Computed values

We ran r²SCAN+rVV10 with HSE06 band edges on cubic In2O3(100)/cubic PbSe(100) and found that its band offset VBM(In2O3) − VBM(PbSe) is -2.84 eV and its band offset CBM(In2O3) − CBM(PbSe) is -0.544 eV.
When rhombohedral NaBiO3(0001)/trigonal MgO2H2(0001) is calculated with r²SCAN+rVV10 with HSE06 band edges, the band offset VBM(NaBiO3) − VBM(MgO2H2) is -0.296 eV and the band offset CBM(NaBiO3) − CBM(MgO2H2) is -4.20 eV.